Simulation summary

We ran harmonic transition-state theory on RPBE//rev-vdW-DF2 on the reaction SiH2I2* → SiH2I* + I* on Si-terminated hexagonal MoSi2(10-11) (remark: the surface itself rearranges) and found that its lg(k_rev/s⁻¹) at 300 °C, site-normalised, unit coverages is -0.5 and its log₁₀ of the surface reaction probability per collision from the gas phase at 300 °C is -12.2.